Compound & Space group & Case & Method & Remark & Result & experimental value \\
\hline
silica (SiO$_2$) & C2 & +1.5% uniaxial strain along [100] & CHGNet 0.3.0 (machine-learned potential) & - & energy relative to the unstrained structure 0.670 meV/atom; longitudinal stress in uniaxial tension (+) or compression (−) 0.836 GPa & - \\
SnSeTe & P-3m1 & +1.5% biaxial strain in the (0001) plane & HISS & doubtful & D(E) averaged from about 0.2 eV below to about 0.2 eV above E$_F$ 0.368 states/eV per atom & - \\
CaBi$_2$O$_6$ & P-31m & - & PBEsol & doubtful & harmonic mean of the directional hole effective masses 3.524 m₀ & - \\
AlB$_2$N$_3$ & Imm2 & +1% biaxial strain in the (010) plane & PBEsol & - & energy relative to the unstrained structure 2.923 meV/atom; average in-plane stress (tensile positive) 6.521 GPa & - \\
Cs2ZnI3Cl & Immm & - & PBEsol & - & atomic volume 39.1 Å^3/atom & - \\
Fe3N & P6322 & - & PBEsol & - & magnetic moment 1.43 μ_B/atom & saturation moment per atom 1.5 μB (ε) \\
Au$_2$CdSnTe$_4$ & I-42m & - & HSE06 & - & ΔE$_f$ -0.25 eV/atom & - \\
Au$_4$InSn$_3$ & Pmm2 & on the lattice of Au4AgSn3 & r2SCAN & - & D(E) averaged from about 0.2 eV below to about 0.2 eV above E$_F$ 0.304 states/eV per atom & - \\
iron germanium sulfide (Fe$_2$GeS$_4$) & I-42m & - & PBEsol & - & D(E) averaged from about 0.2 eV below to about 0.2 eV above E$_F$ 0.707 states/eV per atom; maximum local spin moment 2.443 μ_B & Fe2GeS4 (phase not stated): ordered moment 3.98 μB (for Fe, 4.2 K, Fe I site) \\
RbMgBiBr$_6$ & P312 & - & PET-OMat-S (machine-learned potential) & - & stiffness matrix element C44 4.35 GPa; isotropic Poisson ratio (VRH) 0.319; longitudinal wave speed c$_L$ in a polycrystal 2.173 km/s; S-wave velocity of the polycrystalline material 1.121 km/s; elastic Debye temperature θ$_D$ 109.8 K & - \\
InCrO$_2$ & R-3m & - & r2SCAN & without LO-TO splitting & highest optical phonon frequency at Γ 612 cm⁻¹ & - \\
HfZr$_2$Co$_3$Zn$_3$In$_3$ & Imm2 & - & r2SCAN & - & crystallographic density D$_x$ 9.299 g/cm³; average distance from each atom to its closest neighbor 2.736 Å; lattice parameter a 4.494 Å; unit-cell edge length b 13.48 Å; unit-cell parameter c 6.356 Å; average distance between Zr and its 8 nearest neighbours 2.764 Å & - \\
Zr$_3$ScAg$_4$Ga$_4$ & C2/m & - & HISS & - & D(E) averaged from about 0.4 eV below to about 0.4 eV above E$_F$ 0.456 states/eV per atom; mixing enthalpy with respect to P63/mmc ScAgGa and P63/mmc ZrAgGa -3.784 meV/atom & - \\
Rb$_2$MnI$_4$ & I4/mmm & - & PBEsol & - & harmonic mean of the directional hole effective masses 0.955 m₀; G$_{VRH}$ 5.47 GPa; E$_{VRH}$ 14.61 GPa; maximum phonon frequency at Γ (simulation cell) 150.1 cm⁻¹; maximum local spin moment 4.349 μ_B; isotropic Poisson ratio (VRH) 0.335 & - \\
Ti$_8$Hg & I4/mmm & - & PET-MAD-S 1.6 (machine-learned potential) & - & stiffness matrix element C44 72.75 GPa; isotropic Poisson ratio (VRH) 0.305; longitudinal wave speed c$_L$ in a polycrystal 5.181 km/s; S-wave velocity of the polycrystalline material 2.747 km/s; elastic Debye temperature θ$_D$ 352.1 K & - \\
AgHg2GaSe3S & Cm & - & r2SCAN & - & atomic volume 26.2 Å^3/atom & - \\
BeAuVO4 & I-4 & on the lattice of BeAgVO4 & HISS+SOC & - & computed minimum direct band gap 2.682 eV & - \\
Mn7Ir & I4/mmm & - & SevenNet-0 (machine-learned potential) & - & frequency of the lowest Γ-point optical mode (negative values denote imaginary frequencies) 101.8 cm⁻¹ & - \\
BaPbCdO$_2$Cl$_2$ & Cm & - & SevenNet-l3i5 (machine-learned potential) & - & G$_{VRH}$ 12.94 GPa; E$_{VRH}$ 33.98 GPa; isotropic Poisson ratio (VRH) 0.313; longitudinal wave speed c$_L$ in a polycrystal 2.949 km/s; S-wave velocity of the polycrystalline material 1.539 km/s; elastic Debye temperature θ$_D$ 177.0 K & - \\
Ti$_2$Au$_4$Ni$_2$B & I4/mmm & - & r2SCAN & - & computed electronic band gap 0.00 eV & - \\
YSc$_2$AlN$_4$ & R-3m & +1.6% biaxial strain in the (10-10) plane & r2SCAN & - & computed minimum direct band gap 1.602 eV & - \\
Pt$_3$Pd$_6$TlCd$_2$ & C2/m & - & r2SCAN+rVV10+SOC & - & D(E) averaged from about 0.4 eV below to about 0.4 eV above E$_F$ 0.771 states/eV per atom & - \\
Ti$_6$PdSn & Pm-3 & - & r2SCAN & - & G$_{VRH}$ 61.69 GPa; E$_{VRH}$ 160.1 GPa; stiffness matrix element C11 231.7 GPa; stiffness matrix element C12 81.92 GPa; stiffness matrix element C44 54.19 GPa; isotropic Poisson ratio (VRH) 0.298 & - \\
Si4C3Ge & P-43m & at 4 GPa & r2SCAN & - & lattice parameter a 4.624 Å; crystallographic density D$_x$ 3.712 g/cm³; average distance from each atom to its closest neighbor 1.979 Å; shortest C–X distance (X in the first shell) 1.950 Å; longest center-to-vertex distance in the C coordination polyhedron 1.950 Å; volume change -2.295 % & - \\